First-principles data

compound  symmetry  theory  result  expt.
MnTiO3-I  -  r2SCAN+U  theoretical minimum vertical gap between the valence and conduction bands 2.70 eV  -
LiAgZnS2  P2/m  DFT-HSE06  theoretical minimum vertical gap between the valence and conduction bands 2.50 eV  -
NbOBr2  No. 5  DFT-HSE06  theoretical minimum vertical gap between the valence and conduction bands 1.89 eV  -
RbKGe2I6  P1  DFT-HSE06  theoretical minimum vertical gap between the valence and conduction bands 2.27 eV  -
YGaS2  No. 166  DFT-HSE06  theoretical minimum vertical gap between the valence and conduction bands 2.62 eV; ρ_calc 3.85 g cm⁻³; energy above the lowest-energy combination of other phases 150 meV atom⁻¹  -
TlAuI2  No. 166  r2SCAN+rVV10  theoretical minimum vertical gap between the valence and conduction bands 2.33 eV  -
ordered Ge0.5Si0.5Se2  No. 82  r2SCAN+rVV10  theoretical minimum vertical gap between the valence and conduction bands 2.18 eV  -
BaAgBr3  No. 63  DFT-HSE06  theoretical minimum vertical gap between the valence and conduction bands 3.86 eV  -
Cs2O2  No. 71  DFT-HSE06  theoretical minimum vertical gap between the valence and conduction bands 3.09 eV; ρ_calc 4.62 g cm⁻³; energy above the lowest-energy combination of other phases -78 meV atom⁻¹  density 4.74 g/cm³ (powder, X-ray density)
LiGeBr3  No. 148  DFT-PBEsol  theoretical minimum vertical gap between the valence and conduction bands 2.82 eV  -
Na2SrSnSe4  Fmm2  r2SCAN+rVV10  theoretical minimum vertical gap between the valence and conduction bands 2.18 eV  -
Ba2Mg2GeN4  Ibam  DFT-HSE06  theoretical minimum vertical gap between the valence and conduction bands 2.90 eV  -